Simulation summary

At the r²SCAN level, Sr₄Pt₂Ag [R3̄m] shows a λ_dip (reflectance) of 450 nm and a reflectance at the dip of 36 %.